Calculated properties

PBE+D3(BJ) predicts that BAl3As3Sb [Ima2, No. 46] has a formation energy from the elements of -0.08 eV/atom.